crystal; system; method; remark; result
single gas-phase pair of neutral Fe and Ge atoms; energies in the center-of-mass system, classical scattering by the repulsive branch of the lowest state identified; scalar-relativistic MP2; "not checked against measurements; less sure, as one determinant describes the pair poorly; far from CCSD(T), as second order isn't enough"; "diffusion cross section at 100 eV 3.55 Å²; diffusion cross section at 300 eV 2.25 Å²"
an isolated pair of neutral Au atoms; lowest electronic state found, classical scattering by the repulsive part of the potential, by centre-of-mass energy; scalar-relativistic r2SCAN; not checked against measurements; "diffusion cross section at 100 eV 5.93 Å²; diffusion cross section at 300 eV 3.97 Å²; diffusion cross section at 1000 eV 2.34 Å²; diffusion cross section at 3000 eV 1.36 Å²"
single gas-phase pair of neutral Si and In atoms; energies in the center-of-mass system, classical scattering by the repulsive branch of the lowest state identified; scalar-relativistic ωB97M-V; not checked against measurements; "diffusion cross section at 100 eV 3.83 Å²; diffusion cross section at 300 eV 2.34 Å²; diffusion cross section at 1000 eV 1.21 Å²; diffusion cross section at 3000 eV 0.576 Å²"
single gas-phase pair of neutral Ti and Fe atoms; energies in the center-of-mass system, classical scattering by the repulsive branch of the lowest state identified; scalar-relativistic r2SCAN; not checked against measurements; "diffusion cross section at 100 eV 2.77 Å²; diffusion cross section at 300 eV 1.76 Å²; diffusion cross section at 1000 eV 0.988 Å²; diffusion cross section at 3000 eV 0.498 Å²"